Computed values

We ran PET-MAD-S 1.6 (machine-learned potential) on K2AgBr3 in P-3m1 and found that its formation energy is -1.6 eV per atom.

We ran PBE on MgZnIn4O8 in F-43m and found that its formation energy is -1.7 eV per atom.

When Ru3Al2 in P-6m2 is calculated with LDA, the formation energy is 0.0 eV per atom.

We ran PET-OMat-S (machine-learned potential) on BaSrPCl in P4/mmm and found that its formation energy is -1.7 eV per atom.

We ran LDA on Ba2VSbO6 in P4/mmm (remark: doubtful: it includes the strain energy of another functional's geometry) and found that its formation energy is -2.7 eV per atom.

We ran PBEsol on InAlS3 in R-3c and found that its formation energy is -0.7 eV per atom.

When SnPtTe4 in P2/m is calculated with LDA (remark: doubtful: it includes the strain energy of another functional's geometry), the formation energy is -0.3 eV per atom.

We ran PBEsol on FeSbS4 in Cmmm (remark: doubtful: it includes the strain energy of another functional's geometry) and found that its formation energy is -0.1 eV per atom.

We ran PBE on RhPtCu2 in P4/mmm (remark: doubtful: it includes the strain energy of another functional's geometry) and found that its formation energy is 0.1 eV per atom.

We ran PBE on Ba3DyCrS6 in R-3c and found that its formation energy is -2.1 eV per atom.

In the lab, HfN (Fm-3m) shows a formation enthalpy of -88.2 kcal/mol (B1, 298 K). We ran PBEsol on B1 HfN and found that its formation energy is -2.0 eV per atom.

We ran PBEsol on BaHfO2S in P4/mmm and found that its formation energy is -2.8 eV per atom.

When ordered PtGe0.5Si0.5 in Pmc2_1 is calculated with LDA, the formation energy is -0.6 eV per atom.

When YScGaN3 in Pm is calculated with PBE, the formation energy is -1.1 eV per atom.

We ran RPBE on Cu2TaNbO6 in R3 and found that its formation energy is -1.9 eV per atom.

We ran LDA on TaNb2CN2 in P-6m2 and found that its formation energy is -1.3 eV per atom.